Calculations on the reaction Hf(MeCp)2Me2 → Hf(MeCp)Me2* + MeCp* (Hf(MeCp)2Me2 = dimethylbis(methylcyclopentadienyl)hafnium) at a full inhibitor layer of bis(dimethylamino)dimethylsilane (bound by SiMe2(NMe2)2 → SiC4H12N* + C2H6N*; 1.3 per nm²) on pristine W(110) (supercell area 1.48 nm², p_gas = 10 Pa) with transition-state theory on r2SCAN+rVV10 (remark: not checked against measurements; from a constrained structure, not a true saddle; the inhibitors move aside, over an unknown barrier; with estimated vibrations) yield a log10 of the prefactor of the reaction from the adsorbed state in s⁻¹ at 250 °C of 11.3 and a decadic logarithm of the rate coefficient in s⁻¹ for reaction out of the adsorbed state at 250 °C of -30.0.